Formula, Space group, System, Functional, Remark, Calculated band gap [eV]
Heusler TiFe2Ga, -, ε_biax = +1.5% in the (001) plane, r2SCAN meta-GGA, doubtful, 0.00
YScN2, C2/m, uniaxial strain ∥ [010]: -1.5%, HSE06 hybrid DFT, -, 0.97
Hf3VS2Se6, P3m1, -, PBEsol+DMFT, -, 0.00
Na6Si2O7, P2/c, ε_biax = +2% in the (001) plane, DD-r²SCANH, -, 7.41